First-principles data

We ran harmonic transition-state theory on rev-vdW-DF2 on the reaction ScCp2Cl* → Sc(cyclo[CCHCHCHCH])CpCl* + H* on Al/Sc-terminated Al3Sc(111) precovered with 6.9 Cl per nm² (lateral cell area: 2.03 nm²) (remark: this method missed its lab check on clean surfaces' barriers; an adsorbed state may be short-lived; may be too fast, as any rise to the separated fragments isn't counted) and found that its log10 of the forward rate constant in s⁻¹ (200 °C) is 1.4, its log10 of the forward rate constant in s⁻¹ (300 °C) is 3.2 and its log10 of the forward rate constant in s⁻¹ (400 °C) is 4.5.

When SiN(CH3)2* + H* → HN(CH3)2* + Si* on the mixed cobalt–silicon-terminated (110) surface of CoSi2 is calculated with harmonic transition-state theory on rev-vdW-DF2 (remark: this method missed its lab check on barriers; the saddle is only one stage's, and another may be higher; DFT didn't follow the whole path), the log10 of the forward rate constant in s⁻¹ (200 °C, per site at unit coverages) is -0.9, the log10 of the forward rate constant in s⁻¹ (300 °C, per site at unit coverages) is 1.6, the log10 of the forward rate constant in s⁻¹ (400 °C, per site at unit coverages) is 3.3 and the log10 of the backward rate constant in s⁻¹ (300 °C, per site at unit coverages) is 6.8.

We ran harmonic transition-state theory on RPBE//rev-vdW-DF2 on CHC(O)O* dissociation into CO2* and CH* on Pt(111) and found that its log10 of the forward rate constant in s⁻¹ (200 °C) is 6.6, its log10 of the forward rate constant in s⁻¹ (300 °C) is 7.9, its log10 of the forward rate constant in s⁻¹ (400 °C) is 8.8 and its log10 of the backward rate constant in s⁻¹ (300 °C, per site at unit coverages) is -7.5.

We ran harmonic transition-state theory on optB88-vdW//rev-vdW-DF2 on the transfer of one hydrogen atom from HCOOH* to the surface, leaving HCOO*, on Rh(211) initially covered with 1.7 EtCp groups/nm² (lateral cell area: 1.78 nm²) (remark: the same calculation in rev-vdW-DF2 missed its lab check on clean surfaces' barriers) and found that its log10 of the forward rate constant in s⁻¹ (200 °C) is 12.0, its log10 of the forward rate constant in s⁻¹ (300 °C) is 12.2, its log10 of the forward rate constant in s⁻¹ (400 °C) is 12.3 and its log10 of the backward rate constant in s⁻¹ (300 °C, per site at unit coverages) is 3.9.

We ran harmonic transition-state theory on r²SCAN+rVV10//rev-vdW-DF2 on Hf(NH3)F4* → HfF4* + NH3* on Hf/N-terminated HfN(100) (remark: the same calculation in rev-vdW-DF2 missed its lab check on barriers) and found that its log10 of the forward rate constant in s⁻¹ (200 °C) is 2.3, its log10 of the forward rate constant in s⁻¹ (300 °C) is 4.2, its log10 of the forward rate constant in s⁻¹ (400 °C) is 5.5 and its log10 of the backward rate constant in s⁻¹ (300 °C, per site at unit coverages) is 4.9.

When the reaction NiCp(NO)* → Ni(NO)* + (Cp)* on Ni-terminated δ-Ni2Si(100) (axes b < a < c) precovered with 2.9 N(CH3)2 per nm² (lateral cell area: 1.05 nm²) is calculated with harmonic transition-state theory on optB88-vdW//rev-vdW-DF2 (remark: the same calculation in rev-vdW-DF2 missed its lab check on clean surfaces' barriers; the layer rearranges into a higher form than its reference, and a lower one may exist; an adsorbate's ring lies on the surface, and has nearly left its metal; the barrier may be too high, as the path starts above the reactants' lowest state; a lower path, on which other bonds change too, may exist; may be too fast, as any rise to the separated fragments isn't counted), the log10 of the forward rate constant in s⁻¹ (200 °C) is -1.2, the log10 of the forward rate constant in s⁻¹ (300 °C) is 1.4 and the log10 of the forward rate constant in s⁻¹ (400 °C) is 3.2.

When the reaction Ni(iPr-amd)2* → Ni(iPr-amd)* + iPr-amd* on Ni/Si-terminated NiSi(010) (axes b < a < c) (iPr-amd: N,N'-diisopropylacetamidinate) is calculated with harmonic transition-state theory on r²SCAN+rVV10//rev-vdW-DF2 (remark: the same calculation in rev-vdW-DF2 missed its lab check on barriers; the surface itself rearranges), the log10 of the forward rate constant in s⁻¹ (200 °C) is 8.5, the log10 of the forward rate constant in s⁻¹ (300 °C) is 9.0 and the log10 of the forward rate constant in s⁻¹ (400 °C) is 9.4.

We ran harmonic transition-state theory on rev-vdW-DF2 on the reaction Ru(CH2CHCH2)2(cod)* + O* → Ru(cyclo[CCH2CH2CHCHCH2CH2CH])(CH2CHCH2)2* + OH* on Ru(0001) precovered with 7.5 O per nm² (1.59 nm² cell, cod: 1,5-cyclooctadiene) (remark: this method missed its lab check on clean surfaces' barriers; the barrier may be too high, as the path starts above the reactants' lowest state; may be too fast, as any rise to the separated fragments isn't counted) and found that its log10 of the forward rate constant in s⁻¹ (200 °C, per site at unit coverages) is -6.2, its log10 of the forward rate constant in s⁻¹ (300 °C, per site at unit coverages) is -3.0 and its log10 of the forward rate constant in s⁻¹ (400 °C, per site at unit coverages) is -0.7.

We ran harmonic transition-state theory on optB88-vdW//rev-vdW-DF2 on the cyclo[C(CHCH2)CCCHCH](a) → cyclo[C(CHCH)CCCHCH](a) + H(a) step on a NiAl(100) slab with Al termination (remark: the same calculation in rev-vdW-DF2 missed its lab check on barriers) and found that its log10 of the forward rate constant in s⁻¹ (200 °C) is 7.7, its log10 of the forward rate constant in s⁻¹ (300 °C) is 8.7, its log10 of the forward rate constant in s⁻¹ (400 °C) is 9.4 and its log10 of the backward rate constant in s⁻¹ (300 °C, per site at unit coverages) is 4.5.

We ran harmonic transition-state theory on optB88-vdW//rev-vdW-DF2 on the reaction Si2Cl6* → SiCl2SiCl3* + Cl* on Si-terminated NbSi2(10-12) precovered with 3.3 N(CH3)2 per nm² (1.53 nm² cell) (remark: the same calculation in rev-vdW-DF2 missed its lab check on clean surfaces' barriers; an adsorbed state may be short-lived; the layer rearranges into a higher form than its reference, and a lower one may exist; the search may have missed a lower arrangement of the layer; getting through the layer probably has a higher barrier; may be too fast, as any rise to the separated fragments isn't counted) and found that its log10 of the forward rate constant in s⁻¹ (200 °C) is 11.1, its log10 of the forward rate constant in s⁻¹ (300 °C) is 11.3 and its log10 of the forward rate constant in s⁻¹ (400 °C) is 11.4.

We ran harmonic transition-state theory on RPBE//rev-vdW-DF2 on the reaction NH3* + O* → NH2* + OH* on Ir(111) precovered with 6.8 CN per nm² (1.03 nm² cell) (remark: the layer rearranges into a higher form than its reference, and a lower one may exist; the search may have missed a lower arrangement of the layer) and found that its log10 of the forward rate constant in s⁻¹ (200 °C, per site at unit coverages) is -2.6, its log10 of the forward rate constant in s⁻¹ (300 °C, per site at unit coverages) is 0.3, its log10 of the forward rate constant in s⁻¹ (400 °C, per site at unit coverages) is 2.3 and its log10 of the backward rate constant in s⁻¹ (300 °C, per site at unit coverages) is 9.9.

When dissociation of adsorbed Al(CH3CH(CH2)CH3)F into adsorbed AlF and adsorbed CH3CH(CH2)CH3 on Al-terminated D023-ZrAl3(110) is calculated with harmonic transition-state theory on r²SCAN+rVV10//rev-vdW-DF2 (remark: the same calculation in rev-vdW-DF2 missed its lab check on barriers), the log10 of the forward rate constant in s⁻¹ (200 °C) is 6.7, the log10 of the forward rate constant in s⁻¹ (300 °C) is 7.8, the log10 of the forward rate constant in s⁻¹ (400 °C) is 8.5 and the log10 of the backward rate constant in s⁻¹ (300 °C, per site at unit coverages) is 11.6.